A surface Mo atom (bonded to O and 10 Mo, and to Co of the adsorbate; 1.1 Å below the adsorbate-free surface's top heavy atom) beside reacted dicobalt hexacarbonyl tert-butylacetylene (rearranged) on Mo(110), with half a layer of O in threefold hollows (2×1) (coverage 0.55 per nm²) was studied in PBEsol ΔSCF on r²SCAN+rVV10 geometries (remark: its lab check passed, but had no case like this; other products may be lower), where its Mo 3d5/2 binding energy (referenced to the Fermi level, calibrated to one measured line) equals 228.02 eV and its ΔBE(Mo 3d5/2) vs. the substrate peak equals 0.12 eV.
Within PBE0-D3(BJ)//ωB97X-D3(BJ), the gas-phase dissociation YH(NEtMe)2 → YH(NEtMe) + NEtMe (remark: not checked against measurements) is found to have a bond dissociation energy D_0 of 3.53 eV.
The band of the skeletal bend at CH bonded to two C and Ru (mixed with the bend of CH bonded to two C and Ru; skeletal bend at Ru bonded to five C and two O; one mode per cell) at the reacting site before the step O-H* + O-Ru(EtCp)* → (O)2Ru* + EtCpH (earlier: Ru(EtCp)(dmpd) binds at O-H and loses dmpd as Hdmpd; dmpd = 2,4-dimethylpentadienyl) on amorphous SiO2 surface with 4.1 OH groups per nm² (1.5 nm² cell) was studied in rev-vdW-DF2 (remark: such values missed their lab check in r2SCAN+rVV10; one small patch, and a learned potential made the glass), where its harmonic frequency equals 804 cm^-1.
perovskite SrTiO3 with 2 Sr replaced by Na and 2 Ti by Nb in a supercell of 8 formula units (one quasi-random cell, stress-free, space group P1, pseudocubic axes a ≤ b ≤ c, single domain at 0 K and fixed strain) was studied in r²SCAN+rVV10 with PBEsol's Born charges and ε∞ (remark: this method missed its lab check; a very soft mode makes the permittivity uncertain along one axis; functionals give different space groups; the cell is polar, so this may be a frozen ferroelectric's response; its force constants are noisier than usual; omits the quantum motion that keeps real SrTiO3 non-polar), where its average static dielectric constant equals 138, its static dielectric constant along a equals 202, its static ε_r along b equals 71.5 and its static ε_r along c equals 142.
Within DFT (r2SCAN), an O atom (bonded to 2 In and 1 Ga; to 2 In and 2 Ga without the defect; 2.03 Å from the defect) at an O vacancy (charge 0; the missing O was bonded to 3 In and 1 Ga; nearest metals In at 2.0 Å, In at 2.1 Å, In at 2.1 Å, Ga at 2.3 Å and Ga at 4.0 Å) in amorphous indium gallium oxide with an atomic In:Ga ratio of 2:1 (remark: such values missed their lab check; a learned potential made the glass; it may ionize in a larger cell) is found to have a C_Q (e²qQ/h) of ¹⁷O of 5.32 MHz and an asymmetry parameter of the nuclear quadrupole interaction of 0.49.
Within r²SCAN molecular dynamics, the recoil ejection of GeF from the surface of initially bare Ge(100), with buckled dimers (p(2×2)), then modified (added HF: 1.6 per nm²) (kick along the outward normal to the group GeF as a whole, which has 3 Ge-Ge bonds to the surface and whose Ge lies 1.68 Å below the highest atom, 1.28 nm² cell at 0 K) (remark: this method missed its lab check on differences between elements' cohesive energies; a weaker kick sends it skimming sideways, and might free it in the end; the threshold for a recoil of one of its atoms alone could be quite different) is found to have a threshold energy for recoil ejection of 6.41 eV and a threshold recoil energy divided by the unrelaxed removal energy of 1.30.
Within r²SCAN+rVV10 with HSE06 band edges + a hydrogenic model with r²SCAN's band mass, Ru on the Bi site (RuBi) in BiSbTe3 in P2/m, No. 10 (an ordered alloy) (remark: an unsure finite-size correction; spin-orbit coupling matters here, and is left out; less sure for a partly filled d or f shell; this method missed its lab check) is found to have an acceptor ionization energy (0/−) of 0.00 eV and an E_c − ε(0/−) of 0.60 eV.
Within ωB97M-V/C-PCM//B3LYP-D4, the aqueous cleavage of the Si-N bond of Si(NHSiH3)(NH2)2-NHSiH3 (a cluster model of silicon nitride) by HF2⁻ with NH4⁺ (3 further explicit waters, etchant at 1 mol/L, its parts already together, associative path) (remark: this method missed its lab check; the change with temperature is unreliable; probably overstates the barrier, as another protonated group would leave first; ωB97M-V's Si-N barriers are far below those from measured etch rates) is found to have a lg(k/s⁻¹) per bond from Eyring theory at 80 °C and c(preassociated etchant) = 1 mol/L of 5.6.
A C atom (bonded to 3 C and Ru; one of 2 alike) of intact adsorbed Ru(EtCp)2 on hydroxylated monoclinic ZrO2(-111) surface (4.5 bridging OH/nm²) (coverage 0.75 per nm²) was studied in PBEsol ΔSCF on r²SCAN+rVV10 geometries (remark: its lab check passed, but had no case like this), where its C 1s core-level binding energy (CLBE, from the surface's pre-adsorption vacuum level, aligned to one measured peak) equals 289.69 eV.
Within PBEsol on HSE06 geometries, Mn on the Ga site paired with S on the N site (MnGa–SN) in wurtzite gallium(III) nitride (charge 0, spin 5/2, about Cs symmetry, nucleus: S with 3 Ga at 2.23 to 2.25 Å and 1 Mn at 2.33 Å, part of the defect, 2.33 Å from the atom with the most spin) is found to have a C_Q(³³S) of 6.70 MHz and a net unpaired spin inside the atomic Voronoi polyhedron of 0.101 electrons.
the gas-phase reaction of CpRu(CO)2Et with BCl3 to give CpRu(CO)2Cl and BCl2CH2CH3 was studied in r²SCAN-D4//ωB97X-D3(BJ) (remark: not checked against measurements), where its ΔH_r(T = 298 K) equals -27.4 kJ/mol.
The ligand transfer Cl* + Sn(acac)2 → acac* + SnCl(acac), which hands acac to a top La atom (originally bonded to 8 Cl) on (10-10) LaCl3 surface (1.96 nm² cell) was studied in ωB97M-V//r²SCAN+rVV10 (remark: r2SCAN+rVV10 missed its lab check on barriers), where its activation barrier from an intermediate equals 0.29 eV, its relative energy of the transition state, with the separated reactants as zero equals -1.24 eV and its reverse barrier from the adsorbed products equals 0.40 eV.
Within TASK on r²SCAN geometries, GaN (space group P63mc) doped with 2.7×10²¹ cm⁻³ Hg (6.25% of the Ga sublattice) (periodic array of neutral dopants, at the undoped r2SCAN lattice, no spin-orbit coupling) (remark: not checked against measurements; the valence band edge is ill-defined) is found to have a shift of the lowest minority-spin VBM-derived level upon doping of -0.183 eV, a spectral weight of the lowest-energy component of the split valence band maximum in the minority-spin channel of 63 %, a change in energy with doping of the next-to-lowest level split from the top of the valence band, for minority spin of 0.887 eV and a minority-spin spectral weight of the second-lowest VBM sublevel of 28 %.
(Al, Gd)-codoped Hf0.5Zr0.5O2 in the antipolar Pbca structure (3.12% and 3.12% cation substitution, respectively, with compensating vacancies at 1.56% of O sites) (stress-free, one quasi-random Hf15Zr15AlGdO63 cell) was studied in HSE06 on r²SCAN+rVV10 geometries (remark: not checked against measurements; 4f levels left out), where its calculated VBM–CBM gap (counting any defect levels) equals 5.46 eV.
Within DFT (r2SCAN), an In atom (bonded to 6 O at 2.12 to 2.22 Å) in amorphous In-Ga-Zn oxide (In:Ga:Zn = 10:1:1) (defect-free, quenched sample 7) (remark: such values missed their lab check, which had only other elements; a learned potential made the glass) is found to have a ¹¹⁵In NMR quadrupolar coupling parameter C_Q of 71 MHz and an asymmetry parameter of the nuclear quadrupole interaction of 0.59.
Within a mean-field microkinetic model on rev-vdW-DF2 (worse than guessing on published processes), thermal ALD of RhAl on Al/Rh-terminated RhAl(110) from Rh(acac)3, then Al(N(CH3)2)3, then H2 (doses: 10 Pa for 2 s then 100 Pa for 10 s then 100 Pa for 10 s, with 5 s purges, acac: acetylacetonate) (remark: this model missed its lab check; the model has no sink for the precursor's carbon, so any that stays limits growth; the cycles deposit an excess of the co-reactant's metal, with solid Al2O3 favoured) is found to have a net growth per cycle (GPC) of Rh at 300 °C of 0.042 atoms/nm².
Within harmonic transition-state theory on RPBE//rev-vdW-DF2, the reaction PH2* → PH* + H* on Si-terminated Mo5Si3(110) (remark: the barrier may be too low, as DFT didn't follow the whole path) is found to have a base-10 logarithm of the forward reaction rate constant in s⁻¹ at 200 °C of 3.3, a base-10 logarithm of the forward reaction rate constant in s⁻¹ at 300 °C of 5.0, a base-10 logarithm of the forward reaction rate constant in s⁻¹ at 400 °C of 6.3 and a log10 of the backward rate constant in site⁻¹ s⁻¹ at 300 °C and unit coverages of 6.2.
Within LAK on r²SCAN geometries, an H atom (neighbours Zn at 1.76 Å (which has 3 O), In at 1.91 Å (5 O), In at 2.01 Å (5 O); nearest O at 2.49 and 2.57 Å) at an O vacancy with one H 3.6 Å away (charge -1; as H on metal; the missing O was bonded to 2 In and 1 Zn; the metals nearest to the vacant site are In at 1.6 Å, In at 2.1 Å, In at 2.2 Å, Zn at 2.6 Å and Zn at 3.1 Å) in amorphous phase of In-Ga-Zn-O with 3:1:1 cation stoichiometry (remark: such values missed their lab check, which had only other elements; a learned potential made the glass; it may ionize in a larger cell; metals trap two of the electrons, and in HSE06 such forms are almost never as stable as charge +1) is found to have a ²H quadrupole coupling constant C_Q of -0.049 MHz and an asymmetry parameter of the nuclear quadrupole interaction of 0.14.
A vacant O lattice site in rutile stannic oxide (charge +2) was studied in PBEsol (partly with r²SCAN force constants) + T-matrix (remark: not checked against measurements; the defect's scattering is probably a little low; a charged defect's resonance can depend on the cell's size; a lower structure may have been missed; this charge state may not be the stable one), where its first (lowest) phonon-scattering resonance frequency, from phase shifts, whether sharp or broad equals 3.2 THz.
the reaction cyclo[CH(SiI3)CHCHCHCH]* → (Cp)* + SiI3* on Si-terminated ZrSi2(021) (axes c < a < b) was studied in optB88-vdW//rev-vdW-DF2 (remark: the same calculation in rev-vdW-DF2 missed its lab check), where its barrier height from the adsorbed reactant to the transition state equals 0.96 eV and its saddle-point energy with respect to the gaseous reactant equals -0.79 eV.
Within DFT (r2SCAN), cleavage on the (110) plane of ZrN in Fm-3m (cut between atomic planes 1.62 Å apart, with Zr and N outermost on both sides) (remark: r2SCAN probably overstates the clean faces' magnetism) is found to have a decohesion stress at 0.15 Å opening without atomic relaxation of 21.4 GPa, a decohesion stress at 0.3 Å opening without atomic relaxation of 33.6 GPa, a decohesion stress at 0.45 Å opening without atomic relaxation of 39.3 GPa, a decohesion stress at 0.6 Å opening without atomic relaxation of 40.6 GPa, a decohesion stress at 0.8 Å opening without atomic relaxation of 38.2 GPa and a decohesion stress at 1.05 Å opening without atomic relaxation of 31.9 GPa.
An O atom (neighbours Ga at 1.83 Å (which has 5 O), Ga at 1.86 Å (4 O), Zn at 2.06 Å (5 O)) in amorphous phase of In-Ga-Zn-O with 1:4:1 cation stoichiometry (defect-free, quenched sample 1, 1 eV broadening, energy scale calibrated to ZnO's measured peak) was studied in r²SCAN with a full core hole (remark: such values missed their lab check; a learned potential made the glass), where its O K-edge XANES onset energy at σ = 0.25 Mb equals 532.45 eV, its intensity-weighted mean energy of the O K-edge absorption (528–548 eV) equals 538.72 eV, its oxygen K-edge absorption peak energy (1st of 2 peaks) equals 534.5 eV and its position of the 2nd of 2 oxygen K-edge absorption peaks equals 539.9 eV.
Y-doped polar orthorhombic HfO2 (Pca2₁) with Y on 6.25% of cation sites and charge-compensating vacancies on 1.56% of O sites ((001) film at -2% biaxial strain, one quasi-random Hf30Y2O63 cell, uniform polarization reversal with the polar and spacer layers swapping roles) was studied in DFT (r2SCAN) (remark: the same calculation in r2SCAN+rVV10 missed its lab check; real films switch at far lower fields), where its E_c (intrinsic, max. path slope, forward) equals 15.0 MV/cm and its homogeneous-switching coercive field from the path's steepest slope, backward equals 11.3 MV/cm.
A Ti vacancy defect (VTi) in anatase titania (net spin 1 μB at charge -3 and 0 μB at charge -4) was studied in DD-r²SCAN + one-dimensional multiphonon theory with HSE06 coupling (remark: one charge is never the lowest (negative U); such values missed their lab check badly, and real capture can be far faster), where its σ_n (direct multiphonon, 300 K, q = -3) equals 1e-20 cm².